N on O's site near the interface of amorphous SiO2 on β-Ga2O3(-201), 3.1 Å into the β-Ga2O3 from interface 1 | HISS (remark: one site in one model; the same calculation in HSE06 missed its lab check) | thermodynamic transition level ε(+1/0) relative to the β-Ga2O3 VBM: 1.83 eV | thermodynamic transition level ε(0/-1) relative to the β-Ga2O3 VBM: 2.33 eV